Computed values

indium on InAlP2(110) by r2SCAN with HSE06 band edges (remark: this method failed a lab check: a barrier's change between two contacts on one III–V crystal; this method failed a lab check: a barrier's change between two nitrides or other such compounds on Si or Ge) => electron barrier 1.25 eV, hole barrier 0.985 eV
Td-WTe2 contact to α-In2Se3 monolayer (tetrahedral indium down) by r2SCAN+rVV10 => unrelaxed work of separation 0.228 J/m², spacing 3.48 Å, work function of the contact 4.73 eV, change of vacuum level on adding the sheet 1.40 eV
α-MoGe2(101) contact to orthorhombic AlInN2(010) [wurtzite (10-10)] by r2SCAN+rVV10 with HSE06 band edges (remark: this method failed a lab check: a barrier's change between two metals on one substrate) => electron barrier 0.761 eV, hole barrier 1.75 eV
cubic YMg(100) on a cubic iridium(100) substrate, coincidence cell 3 by r2SCAN+rVV10 => work of separation 5.06 J/m², shortest distance across 2.87 Å, contact potential -2.68 eV
F-43m SiC(110) on Fm-3m SnTe(110), fit 2 by r2SCAN+rVV10 with HSE06 band edges => valence offset (film less substrate) -2.01 eV, conduction offset (film less substrate) -0.0387 eV
Pnnm RuP2(010) on Fm-3m ZrO2(110) by r2SCAN+rVV10 => work of separation 1.15 J/m², shortest distance across 1.59 Å, interface dipole 2.40 eV
cubic YMg(100) on a spinel magnesium indium sulfide (100) substrate by r2SCAN+rVV10 (remark: this method failed a lab check: work of separation) => work of separation 3.54 J/m²
bilayer FeBr3 by r2SCAN+rVV10 (remark: this method failed a lab check: normal stiffness) => normal stiffness 44.0 GPa/nm
tetragonal silver aluminum selenide (101) on a cubic gallium antimonide (110) substrate by r2SCAN+rVV10 => work of separation 0.508 J/m², shortest distance across 2.52 Å, interface dipole 0.396 eV
tantalum nitride (10-10) (P-6m2) on a monoclinic alumina(100) substrate, coincidence cell 2 by r2SCAN+rVV10 (remark: this method failed a lab check: work of separation) => work of separation 2.09 J/m²
monoclinic PbTi3O7(101) on a rhombohedral RbHoS2(11-20) substrate by r2SCAN+rVV10 => work of separation 0.833 J/m², shortest distance across 2.23 Å, interface dipole 0.774 eV
α-Pt2Si(100) on a cubic gallium antimonide (100) substrate by r2SCAN+rVV10 => shortest distance across 2.41 Å, interface dipole 1.24 eV
monoclinic tantalum pentoxide (111) on a monoclinic lanthanum vanadate (001) substrate by r2SCAN+rVV10 => work of separation 1.13 J/m², shortest distance across 2.03 Å, interface dipole 0.883 eV
I4/mmm NbGa3(112) on P-31m CaSb2O6(10-12) by r2SCAN+rVV10 => shortest distance across 1.94 Å, interface dipole -0.208 eV
Heusler Co2MnGe(100) on an orthorhombic palladium diselenide (001) substrate by r2SCAN+rVV10 => shortest distance across 2.33 Å, interface dipole -0.481 eV
Fm-3m Xe(111) on P63/m Si3N4(10-10) by r2SCAN+rVV10 => work of separation 0.222 J/m², shortest distance across 3.62 Å, interface dipole -0.233 eV